First-principles data

vdW-DF3-opt2 predicts that a substitutional Zr impurity at the Ca site in Ca-Ir-Sn compound CaIr2Sn2 (space group Cmme) (1 in 6) has a density of states within about 0.4 eV of the Fermi energy of 0.444 states/eV per atom.
DFT-LDA predicts that La4AsTe3 (space group Cmmm) has a density of states within about 0.4 eV of the Fermi energy of 0.481 states/eV per atom.
BEEF-vdW predicts that a substitutional Cl impurity at the C site (site 1 of 2) in Hf4NbC2N3 (space group Cm) (1 in 6) has a density of states within about 0.4 eV of the Fermi energy of 0.330 states/eV per atom.
HSEsol predicts that a neutral In antisite on the Cu site in Ag-Cu-In compound AgCu4In (space group F-43m) (24-atom cell) has a density of states within about 0.4 eV of the Fermi energy of 0.282 states/eV per atom.
r2SCAN meta-GGA gives a substitutional Fe impurity at the Ir site (next to 3 Al and 6 Th) in Th-Ir-Al compound ThIrAl (space group P31m) (1 in 9) a density of states within about 0.4 eV of the Fermi energy of 0.642 states/eV per atom.
r2SCAN meta-GGA gives a neutral P monovacancy (9-fold site) in MgCr6P4 (magnesium chromium phosphide) (space group P-6m2) (33-atom cell) (remark: doubtful) a density of states within about 0.4 eV of the Fermi energy of 0.689 states/eV per atom, a spin polarisation near the Fermi level of 11.01 %, a net μ_spin per cell of 20.61 μB and a largest local magnetic moment (spin contribution) of 1.927 μB.
DFT (PBEsol) gives neutral H in an interstitial position in Sr2Zn3Al4Si (strontium zinc aluminum silicide) (space group P-4m2) (30-atom cell) a density of states within about 0.4 eV of the Fermi energy of 0.302 states/eV per atom.
DFT (PBEsol) gives a substitutional C impurity at the N site (next to 3 Al and 1 Mo) in MoAlN2 (molybdenum aluminum nitride) (space group P3m1) (5.56% C) (remark: doubtful: the cells may differ in a second way, such as a distortion that only some of them made, so their differences needn't come from the stated change) a density of states within about 0.4 eV of the Fermi energy of 0.372 states/eV per atom.
DFT (PBEsol) predicts that a neutral Pt monovacancy (site 1 of 4) in Cr-Pt-Cu compound CrPt9Cu2 (space group P4/mmm) (48-atom cell) has a density of states within about 0.4 eV of the Fermi energy of 0.989 states/eV per atom, a spin polarisation near the Fermi level of 14.08 %, a net μ_spin per cell of 9.638 μB and a largest local magnetic moment (spin contribution) of 2.313 μB.
vdW-DF2 gives Hf2ZrTiPd4Ge8 (space group I4mm) a density of states within about 0.4 eV of the Fermi energy of 0.567 states/eV per atom.
r2SCAN meta-GGA gives In substituting for Pb in PbNbO3 (space group Pm-3m) (14.3% In) a density of states within about 0.4 eV of the Fermi energy of 0.319 states/eV per atom.
DFT (PBEsol) gives a neutral Pd vacancy (site 3 of 7) in Pd13Ag3 (space group Amm2) (32-atom cell) a density of states within about 0.4 eV of the Fermi energy of 1.391 states/eV per atom.